Calculated properties

formula	space group	case	functional	remark	result
GaGeAsTe	R3m	-	r2SCAN+rVV10	-	energy of formation -0.19 eV per atom
In4HgP4S (11-20) surface	#160	-	r2SCAN+rVV10	-	surface energy 0.75 J/m²
Al2MgSiN4	#121	-	r2SCAN	-	energy of formation -1.46 eV per atom
SnPbAg6Ge6Si2P12	#8	-	HSE06	-	theoretical least direct gap 0.87 eV
Zr6Al2N	Fm-3m	-	r2SCAN	-	energy of formation -0.64 eV per atom
nickel tungstate	#2	-	r2SCAN+U	-	lowest optical vibration at Γ 73 cm⁻¹
ScAgS2	#109	-	r2SCAN+rVV10	-	theoretical band gap 0.70 eV
CdBiO3	#146	-	r2SCAN	-	density 8.47 g/cm³; energy above competing phases 5 meV/atom; cohesive energy 3.54 eV/atom
HfSc2MgDy6S14	#10	compare: mixture	LDA against the same mixture relaxed again	-	energy in LDA above the mixture of its competing phases 31 meV per atom
KCuCl4	I4/mcm	-	r2SCAN+U+rVV10	-	net moment 0.00 μB per atom
Sn4SbPTe4	#12	-	r2SCAN	-	net moment 0.00 μB per atom
SnGe3O8	Cmmm	temperature: 300, carriers: electrons, doping: 19	r2SCAN	-	ratio of the best axis's peak power factor with electrons at 300 K by AMSET to the worst axis's at that doping 1.2; peak figure of merit with electrons at 300 K for an assumed lattice 0.11; electrons' deformation potential 12.5 eV; electronic permittivity, as AMSET was given it 4.1; static permittivity, as AMSET was given it 13.5; polar phonon's effective energy 76 meV
Y3CS	#12	-	PBEsol	-	density 4.76 g/cm³; energy above competing phases -2 meV/atom; states at Fermi level 0.49 per eV per atom
BaPb3O	P4/nmm	(001) surface	r2SCAN	-	surface energy 0.21 J/m²
MoVO5F	#4	-	r2SCAN+U	-	volume 12.8 Å³ per atom
HfCuCsTe3	#11	-	HSE06	-	theoretical band gap 0.62 eV
iron diantimonide (1 1 0) surface	#58	spin polarisation off	PBEsol	-	surface energy 1.22 J/m²
Al4Sb3As	P-43m	-	HSE06	-	theoretical band gap 1.42 eV
Cu5Te4	P4mm	-	r2SCAN	-	spin polarisation of the current, negative for the minority spin 0.00 %; lowest plasma frequency of any direction 3.16 eV; highest plasma frequency of any direction 4.18 eV; resistivity times mean free path 17.5 10⁻¹⁶ Ω m²; resistivity times mean free path, along the best axis 15.2 10⁻¹⁶ Ω m²; resistivity times mean free path, along the worst axis 24.9 10⁻¹⁶ Ω m²
PtNi4Co4	#139	-	r2SCAN	-	energy of formation -0.04 eV per atom
half-Heusler ZrFeTe	-	-	r2SCAN+rVV10	-	theoretical band gap 1.36 eV
barium iodate	#60	-	r2SCAN+rVV10	-	volume 16.4 Å³ per atom
Pb3MgS4	Pm-3m	-	r2SCAN+rVV10	-	energy of formation -0.81 eV per atom
Ca2Ge3O8	#166	-	r2SCAN	-	density 4.66 g/cm³; energy above competing phases 68 meV/atom; cohesive energy 5.28 eV/atom
Mg2Eu2Sr3BaSi4O16	#13	-	r2SCAN	the magnetic order is undecided	net moment 0.50 μB per atom
MoGeAs	#12	-	HSE06	-	volume 16.6 Å³ per atom
Pd3NiSi4	#11	-	r2SCAN	-	phonon-limited resistivity at 300 K along the best direction in r2SCAN 13.80 μΩ cm
1T-rhodium ditelluride (0001) surface	-	-	r2SCAN+rVV10	-	work function 5.22 eV
Ga6Er	#125	-	r2SCAN	-	energy of formation -0.33 eV per atom
V3P2S	#194	-	r2SCAN	-	shear modulus 106 GPa; Young's modulus 238 GPa
BiKF4	#62	-	r2SCAN	-	shear modulus 20 GPa; Young's modulus 53 GPa
V6Cu5Cs12O24	#12	-	r2SCAN+U	-	volume 22.4 Å³ per atom